{"formula": "a free-standing (100) film of 6 cation layers cut from monoclinic (P21/c) ZrO2", "case": "with 2 NH3 taken up on each face per 28 Å² cell", "xc": "HSE06 on r2SCAN+rVV10 geometries", "remark": "not checked against measurements; sensitive to the arrangement of H; the k-mesh can miss a band edge", "VBM depth below the mean vacuum level of the two faces [eV]": 5.19}
{"formula": "an adlayer of SiH on Si-terminated ZrSi2(021) (axes c < a < b)", "case": "0.92 nm² cell", "xc": "RPBE//rev-vdW-DF2", "remark": "not checked against measurements; the surface itself rearranges", "average formation energy per adsorbed species at 13.1 per square nanometre, relative to SiH4 and H2 in the gas phase [eV]": 0.11, "average formation energy per adsorbed species at 14.2 per square nanometre, relative to SiH4 and H2 in the gas phase [eV]": 0.23}
{"formula": "one Ru atom on free-standing monolayer 1T-HfSe2 with two Se vacancies, one in each face and as close as they can be", "case": "where it lands", "xc": "r2SCAN+rVV10", "remark": "this method missed its lab check", "distance of the atom from the monolayer mid-plane [angstrom]": 1.51}
{"formula": "MoBr2* dissociation to MoBr* + Br* at the (110) surface of molybdenum", "xc": "optB88-vdW//rev-vdW-DF2", "remark": "the same calculation in rev-vdW-DF2 missed its lab check; the barrier may be too low, as DFT didn't follow the whole path", "forward activation barrier from the adsorbed reactant [eV]": 0.29}
{"formula": "amorphous In-Ga mixed oxide with a molar In-to-Ga ratio of 1:2", "case": "O atom (bonded to 2 In and 2 Ga; 3.71 Å from the defect) at interstitial H (charge +1; as a hydroxyl; nearest metals Ga at 2.4 Å, Ga at 2.4 Å, Ga at 2.7 Å, Ga at 2.8 Å and Ga at 3.0 Å)", "xc": "HSE06 on r2SCAN geometries", "remark": "such values missed their lab check; a learned potential made the glass; includes a lasting rearrangement of the glass; the sign means little, as η is near 1", "C_Q(¹⁷O) [MHz]": -1.97}
{"formula": "InGaZnO4 in the amorphous phase", "case": "O atom (bonded to 2 In, 1 Ga and 1 Zn; 2.78 Å from the defect) at interstitial H (charge +1; as a hydroxyl; nearest metals Ga at 2.6 Å, In at 2.6 Å, Zn at 2.6 Å, Zn at 2.9 Å and Ga at 3.2 Å)", "xc": "r2SCAN", "remark": "not checked against measurements; a learned potential made the glass; includes a lasting rearrangement of the glass; without the cell's charged background, about 0.2 eV higher per unit of positive charge; with the core hole its sign may differ", "ΔEB(O 1s, initial state) with respect to the pristine-film O average [eV]": -0.44, "initial-state O 1s core-level shift (CLS) from the same atom's binding energy in the pristine structure [eV]": -0.59}
{"formula": "4H-SiC", "case": "hydrogen-nitrogen pair (H_i–N_i), overall spin moment 1 μB when the defect charge is +1, 0 μB when it is 0", "xc": "HISS + one-dimensional multiphonon theory with HSE06 coupling", "remark": "such values missed their lab check badly, and real capture can be far faster", "direct MPE hole capture cross section at 300 K (initial charge 0) [cm²]": 2e-15}
{"formula": "slab model of the tetragonal HfO2 (100) surface (P42/nmc, free-standing, 8 cation layers)", "case": "indexed with a = 3.6 Å, b = 3.6 Å, c = 5.2 Å, coverage of 1 H2O per 37 Å² on each surface", "xc": "PBEsol on r2SCAN+rVV10 geometries", "remark": "not checked against measurements; it may have no barrier to the lower form; sensitive to the arrangement of H; only metastable", "abs. face-to-face vacuum-level offset [eV]": 1.04}
{"formula": "TiAl intermetallic", "sg": "#123", "case": "B_i diffusion, parallel to [001], where diffusion is fastest, B2H6 and H2 partial pressures of 1 bar each, dilute-solution approximation, ignoring compound formation", "xc": "r2SCAN + harmonic transition-state theory", "remark": "not checked against measurements; run without spin, though r2SCAN would give the crystal moments; beyond the dilute limit, so only a formal value", "common logarithm of the permeability coefficient in atoms per metre per second at 100 °C": -2.0, "common logarithm of the permeability coefficient in atoms per metre per second at 400 °C": 11.5, "common logarithm of the permeability coefficient in atoms per metre per second at 800 °C": 17.9}
{"formula": "a-SiO2 functionalized with OH at 4.1 groups/nm²", "case": "surface O atom (bonded to N of the adsorbate; 0.3 Å above the adsorbate-free surface's top heavy atom) beside reacted NF3 (split into FNO (with O from the slab, with no bond to the surface) and 2 × F (on Si)), surface coverage 0.69 nm⁻²", "xc": "r2SCAN on r2SCAN+rVV10 geometries", "remark": "one small patch, and a learned potential made the glass; the surface is metastable, as it has a lower form; other products may be lower; less sure, as electrons probably drifted into a level that the hole pulls down", "Q_Bader of O (final state, incl. core-hole charge) [e]": -0.44}
{"formula": "Al3Ti intermetallic", "sg": "#139", "case": "D0_22 structure, 0.2 at.% excess Al", "xc": "PBEsol + transition-state theory with r2SCAN vibrations", "remark": "the same calculation in r2SCAN missed its lab check on diffusion in compounds", "Ea(Al, ⊥ c, 300 °C) for net transport, non-tracer [eV]": 3.06, "log10 of the mass-transport (not tracer) diffusion coefficient of Al in cm²/s at 100 °C in the basal plane": -42.9, "log10 of the mass-transport (not tracer) diffusion coefficient of Al in cm²/s at 300 °C in the basal plane": -28.5, "log10 of the mass-transport (not tracer) diffusion coefficient of Al in cm²/s at 400 °C in the basal plane": -24.5}
{"formula": "diamond (C)", "case": "scandium on a lattice site, q = +1, no scattering by free electrons or holes", "xc": "HSE06 (partly with r2SCAN force constants) + T-matrix and Boltzmann transport", "remark": "the same calculation in r2SCAN missed its lab check on dopants that give free carriers; rough, as its electronic state depends on the k-points", "300 K lattice thermal conductivity at a defect density of 1E17 cm-3 [W m-1 K-1]": 2590, "300 K lattice thermal conductivity at a defect density of 1E18 cm-3 [W m-1 K-1]": 2400, "kL (300 K, defect conc. 1e19 cm⁻³) [W m-1 K-1]": 1550, "κ_latt(300 K) at a defect concentration of 1×10²⁰ cm⁻³ [W m-1 K-1]": 533}
{"formula": "benzotriazole adsorbed on bare cubic TaN(100), distorted", "case": "coverage 0.65 per nm², intact", "xc": "rev-vdW-DF2", "remark": "the same calculation in r2SCAN+rVV10 missed its lab check; the thin slab distorts; the surface is metastable, as it has a lower form", "binding energy to the surface (negative if bound) [eV]": -2.29}
{"formula": "gas-phase dissociative ionization e⁻ + IrCp(CO)(SMe2) → Ir(CO)(SMe2) + Cp⁺ + 2 e⁻", "xc": "r2SCAN-D4//ωB97X-D3(BJ)", "remark": "not checked against measurements", "thermodynamic threshold (T = 0 K) [eV]": 11.70}
{"formula": "Cl_O defect in amorphous Ga2O3", "case": "at the position of a host O atom formerly bound to Ga (1.81 Å), Ga (1.89 Å) and Ga (1.90 Å)", "xc": "r2SCAN", "remark": "a learned potential made the glass; not checked against measurements; one site in one model", "reaction energy ΔE for V_O (charge 0) + ½Cl2 → filled site (charge +1) with EF at the conduction band minimum (negative if favourable) [eV]": -0.62, "reaction energy ΔE for V_O (charge +2) + ½Cl2 → filled site (charge +1) with EF at the conduction band minimum (negative if favourable) [eV]": -3.12}
{"formula": "aqueous [CoCl3(H2O)3]⁻", "case": "distorted octahedral, quartet", "xc": "B3LYP-D4/C-PCM with no outer waters", "O–H bond length for the most positively charged H [angstrom]": 0.972, "zero-point vibrational energy (ZPVE) [kJ mol⁻¹]": 197.4, "coordination number of Co": 6}
{"formula": "addition MoO2F2(g) + CH3OH(g) → MoO(CH3O)(OH)F2(g)", "xc": "ωB97X-D3(BJ)", "activation entropy ΔS‡ at 298 K and 1 bar for the singlet pathway from isolated reactants [J/(mol K)]": -163.9, "ΔE_ZPE (singlet TS minus separated reactants) [kJ mol⁻¹]": -5.4}
{"formula": "Ru(chd)(CO)3 adsorbed on Ru(0001)", "case": "chd: 1,3-cyclohexadiene", "xc": "RPBE//rev-vdW-DF2", "remark": "the same calculation in rev-vdW-DF2 missed its lab check", "ΔE_ads (negative for stable adsorption) [eV]": -1.20, "formation energy ΔEf with respect to solid ruthenium and gaseous CH4, H2O and H2 [eV]": 11.79}
{"formula": "Rh", "sg": "#225", "case": "(111)[11-2] shear loading, all other σij = 0", "xc": "PBEsol", "remark": "the same calculation in r2SCAN missed its lab check", "ideal shear strength τ_max (first peak of true stress vs. strain) [GPa]": 13.9}
{"formula": "SnF4(s)", "sg": "I4/mmm", "case": "etch reaction SnF4(s) + 2 Hhfac(g) → SnF2(hfac)2(g) + 2 HF(g)", "xc": "HSE06-D3(BJ)//r2SCAN+rVV10", "remark": "only r2SCAN+rVV10 has a lab check's verdict", "overall reaction energy per atom removed [eV]": 1.07}
{"formula": "SiMe3(NHSiMe3) adsorbed on a free monolayer of MoS2, with one top S in 16 missing", "case": "undissociated, 0.72 molecules/nm²", "xc": "ωB97M-V//r2SCAN+rVV10", "remark": "not checked against measurements", "binding energy to the surface (negative if bound) [eV]": -0.78}
{"formula": "surface reaction CH3C(ads) → CH3(ads) + C(ads) on Ni-terminated δ-Ni2Si(100) (indexed with b < a < c)", "xc": "r2SCAN+rVV10//rev-vdW-DF2", "remark": "the same calculation in rev-vdW-DF2 missed its lab check", "forward activation barrier from the adsorbed reactant [eV]": 1.37}
{"formula": "the reaction SiH3CH3* → SiH2CH3* + H* on Si-terminated tetragonal MoSi2(112)", "xc": "harmonic transition-state theory on RPBE//rev-vdW-DF2", "remark": "the reactant is unbound in this method, so this means little", "log10(k1/s⁻¹), forward step, T = 200 °C": 6.9, "log10(k1/s⁻¹), forward step, T = 300 °C": 7.7, "log10(k1/s⁻¹), forward step, T = 400 °C": 8.3}
{"formula": "Ge", "sg": "#227", "case": "Ge-site Ti at the (111) ESF, q = 0, with respect to the same defect in the bulk", "xc": "PBEsol on rescaled r2SCAN geometries (VASP)", "remark": "not checked against measurements", "E_site at d = 1.2 Å from the fault center (cubic layer) [eV]": -0.085, "relative energy of the site with local hexagonal stacking at a distance of 2.0 Å from the middle of the fault [eV]": -0.123, "relative energy of the site with local hexagonal stacking at a distance of 4.5 Å from the middle of the fault [eV]": -0.137}
{"formula": "interstitial H near the interface of amorphous Al2O3 on amorphous In3GaZn2O8", "case": "3.3 Å into the amorphous In3GaZn2O8 from interface 2, bonded to 1 O at charge +1, bonded to 1 In + 1 Zn at charge -1", "xc": "HISS", "remark": "one site in one model; shallow levels aren't counted", "charge state stable throughout the band gap of amorphous In3GaZn2O8 [e]": 1}
{"formula": "diamond cubic Si", "sg": "#227", "case": "ruthenium interstitial defect, charge 0, spin 1, about Td symmetry, nucleus: Si with 4 Si at 2.36 Å, 6.08 Å from the atom with the most spin, mean of 24 alike", "xc": "HSE06", "remark": "the isotropic part lacks core polarization", "isotropic hyperfine constant a(²⁹Si) [MHz]": -0.77, "anisotropic HF interaction constant b for ²⁹Si (defined by A∥ = a + 2b) [MHz]": -0.27}
{"formula": "Ca-doped monoclinic HfO2 (P21/c) with Ca on 6.25% of cation sites and charge-compensating vacancies on 3.12% of O sites", "case": "εxx = εyy = -2% referred to the polar phase's (001) plane, this phase's own lowest-energy orientation, one SQS realization, Hf30Ca2O62", "xc": "r2SCAN+rVV10", "volumetric mass density [g/cc]": 9.924, "effective polar optical phonon frequency [cm⁻¹]": 358}
{"formula": "hydroxylated α-Al2O3(0001) slab with 15.3 bridging OH per nm² of surface", "case": "ordered monolayer of the aminosilane C6H17NSi (O-H* + R-SiMe2(NMe2) → O-SiMe2R* + HNMe2, R = ethyl)", "xc": "BEEF-vdW on rev-vdW-DF2 geometries", "remark": "not checked against measurements; a small difference, which magnifies errors", "ΔE per added molecule (2.04 → 2.56 molecules/nm², ΔE < 0 favorable) [eV]": -0.1, "ΔE per added molecule (2.56 → 3.41 molecules/nm², ΔE < 0 favorable) [eV]": 3.9}
{"formula": "amorphous In-Ga-Zn oxide (In:Ga:Zn = 1:1:2)", "case": "Zn atom (neighbours O at 1.91, 1.98 and 2.05 Å; nearest metal In at 3.00 Å; 2.16 Å from the defect) at an O vacancy holding one H (charge 0; as H on metal; the missing O was bonded to 1 In and 2 Zn; nearest metals In at 1.6 Å, Zn at 2.2 Å, Zn at 2.4 Å, Zn at 3.1 Å and Ga at 3.4 Å)", "xc": "r2SCAN", "remark": "not checked against measurements; a learned potential made the glass; it may ionize in a larger cell; the isotropic part lacks core polarization; this form is never the stable one in HSE06", "A_iso(⁶⁷Zn) [MHz]": 92.0, "zinc-67 principal hyperfine parameter A of smallest magnitude [MHz]": 86.0, "principal ⁶⁷Zn hyperfine coupling constant of intermediate magnitude [MHz]": 89.0, "⁶⁷Zn hyperfine coupling Azz (largest-magnitude principal value) [MHz]": 102}
{"formula": "zinc-blende GaSb", "sg": "F-43m", "case": "interstitial Ti, in the growth that favours it most, with chemical potentials relative to the elements of -1.04 eV for Ti", "xc": "r2SCAN+rVV10 with HSE06 band edges", "remark": "an unsure finite-size correction; a lower state may be missing; the defect may not keep this charge in a larger cell; not checked against measurements", "defect formation energy at the valence band maximum (q = +3) [eV]": 2.12}
{"formula": "the 180° domain wall on (010) in polar orthorhombic (Pca21) Hf0.958Si0.042O2", "case": "with the tetragonal pattern kept and the polar layers in register, one random arrangement of 216 sites", "xc": "PBEsol on r2SCAN+rVV10 geometries", "remark": "not checked against measurements; the walls aren't all flat", "domain wall energy density [mJ/m²]": 158, "mean barrier for the wall to move one step, held flat (with oxygen staying in its cation tetrahedron) [mJ/m²]": 104}
{"formula": "low-temperature covellite (CuS)", "case": "r2SCAN-relaxed structure, a < b < c", "xc": "PBEsol", "average Fermi velocity [×10⁵ m/s]": 5.17}